[r²SCAN] FeRu3 (Pm-3m), (111) surface: work function = 4.92 eV
[r²SCAN+rVV10] NiAlAsSe (P-3m1): volume = 18.6 Å³/atom
[r²SCAN+U] SrFe2SiO5 (P-1): largest atomic moment = 3.48 μB, magnetisation = 0.00 T, lead of parallel spins over the best other order = -31 meV per magnetic atom
[r²SCAN+rVV10] ScPtAs (F-43m) (remark: with spin-orbit coupling): energy above competing phases = 41 meV/atom
[r²SCAN] Ni2Pd5Se4 (P21212) (remark: the magnetic order is undecided): net moment = 0.06 μB/atom
[r²SCAN+rVV10] NiCoSnS4 (Imma): net moment = 0.14 μB/atom
[r²SCAN+rVV10] Sn2Se3 (Pnma): volume = 27.0 Å³/atom
[r²SCAN+rVV10] La2ZnNiS6 (Pmc21): density = 5.08 g/cm³, energy above competing phases = 145 meV/atom, cohesive energy = 4.82 eV/atom, states at Fermi level = 0.08 per eV per atom
[r²SCAN] ScIn3O3 (P-3m1): energy of formation = -1.97 eV/atom
[r²SCAN] Sc2ZrO5 (P-1), nonmagnetic calculation: energy of formation = -3.78 eV/atom
[r²SCAN+U] V2B2O5 (Pna21): volume = 9.0 Å³/atom
[r²SCAN] Re9Ge (Amm2): density = 19.87 g/cm³, energy above competing phases = 47 meV/atom, cohesive energy = 7.13 eV/atom, states at Fermi level = 0.54 per eV per atom
[r²SCAN] Cu2CrVO4 (100) surface (P2/m): surface energy = 1.02 J/m2
[r²SCAN+D4] S (Pnnm): density = 2.04 g/cm³, energy above competing phases = 13 meV/atom; vs measured: density = 2.04 g/cm³ (cyclododecasulfur (S12), orthorhombic, single crystal)
[r²SCAN+U] BaNi2TiO6 (C2/m): density = 5.69 g/cm³, energy above competing phases = 33 meV/atom, states at Fermi level = 0.05 per eV per atom
[r²SCAN] HfW2O6 (P-31m): largest atomic moment = 0.38 μB, magnetisation = 0.00 T, size of the spin polarisation at Fermi level = 0.00 %, lead of parallel spins over the best other order = -10 meV per magnetic atom
[r²SCAN+U] Mg2In2O5 (C2/c), nonmagnetic calculation: density = 5.78 g/cm³
[r²SCAN] Zn3Fe2Al4Te12 (I-42m): net moment = 0.00 μB/atom
[r²SCAN+rVV10] AgAu4Zn2Al (P4/mmm): energy of formation = -0.21 eV/atom
[r²SCAN] anti-Ruddlesden-Popper Ba4Sb2O (I4/mmm): bulk modulus = 38 GPa
[r²SCAN+rVV10] TaNb2Se5 (Cm): energy of formation = -1.00 eV/atom
[r²SCAN] Ca3Fe4Cu2As6 (C2/m): largest atomic moment = 2.88 μB, magnetisation = 0.00 T, size of the spin polarisation at Fermi level = 0.00 %, lead of parallel spins over the best other order = -98.3 meV per magnetic atom
[r²SCAN+rVV10] SrY2ZnO5 (Pna21): volume = 13.3 Å³/atom
[r²SCAN] KNaMoO4 (301) surface (Pnma): surface energy = 0.34 J/m2
[r²SCAN+rVV10] AcSbS3 (Pna21): density = 5.88 g/cm³, energy above competing phases = -18 meV/atom, cohesive energy = 4.63 eV/atom
[r²SCAN] Fe2Ga4Al (P4/mbm): bulk modulus = 100 GPa
[r²SCAN] TiCu3Si3 (Pmn21): net moment = 0.00 μB/atom
[r²SCAN] Y6Co3Ni (Cm): energy of formation = -0.10 eV/atom
[r²SCAN] Sr3ScInSb4 (Pnnm): calculated least direct gap = 0.71 eV
[r²SCAN+rVV10] GdZrO4 (C2/m): calculated least direct gap = 3.95 eV
[r²SCAN+rVV10] ErZrSbO5 (C2/m): energy of formation = -3.13 eV/atom
[r²SCAN] LaCr3 (P4/nmm): density = 5.70 g/cm³, energy above competing phases = 333 meV/atom, cohesive energy = 3.27 eV/atom, states at Fermi level = 0.84 per eV per atom